Q: What does RPBE//r2SCAN+rVV10 give for the etch step (*O)3Si(OH) + H2O(g) + H2O(g) → (*O)2Si(OH)2 + *OH + H2O(g) (H2O breaking the Si-O back bond, with a second H2O as the proton's relay) on amorphous SiO₂ surface bearing 1.4 free OH groups per square nanometer (surface Si with pre-reaction bonds to O of 1.62, 1.64, 1.64 and 1.66 Å, of which the 1.66 Å one breaks, lateral cell area 1.45 nm²) (remark: not checked against measurements; one patch of a glass that a learned potential made; one site of one small amorphous model; the surface is metastable, as it has a lower form)?
A: The energy change on co-adsorbing the two unreacted molecules (negative means bound) is -0.94 eV, the overall reaction energy (isolated reactants to isolated products) is -1.23 eV, the reaction energy from separated reactants to adsorbed products is -1.33 eV and the E_des of the gaseous product is 0.10 eV.